[r²SCAN] Rh3Cu5 (space group R-3m): closest Cu–Cu contact distance = 2.60 angstrom, Rh–Cu nearest-neighbor distance = 2.60 angstrom
[r²SCAN] Cu2HfIn (space group #194): closest Cu–Cu contact distance = 2.44 angstrom, Cu–In nearest-neighbor distance = 2.63 angstrom, Cu–Hf nearest-neighbor distance = 2.77 angstrom
[r²SCAN] YP2 (space group #14): closest P–P contact distance = 2.22 angstrom, Y–P nearest-neighbor distance = 2.82 angstrom
[r²SCAN] V4AlC2S (space group #187): V–C nearest-neighbor distance = 2.01 angstrom, V–S nearest-neighbor distance = 2.39 angstrom, V–Al nearest-neighbor distance = 2.75 angstrom
[r²SCAN] Sc3VRu4 (space group #166): V–Ru nearest-neighbor distance = 2.59 angstrom, Sc–Ru nearest-neighbor distance = 2.60 angstrom
[r2SCAN+rVV10] Cs2SeCl2F4 (space group I4/mmm): Se–F nearest-neighbor distance = 1.94 angstrom, Se–Cl nearest-neighbor distance = 2.44 angstrom, Cs–F nearest-neighbor distance = 3.27 angstrom
[r²SCAN] NiRh2Se2 (space group #72): Ni–Se nearest-neighbor distance = 2.38 angstrom, Rh–Se nearest-neighbor distance = 2.39 angstrom
[r²SCAN] Sc3Rh4Sn (space group R-3m): Sc–Rh nearest-neighbor distance = 2.74 angstrom, Rh–Sn nearest-neighbor distance = 2.79 angstrom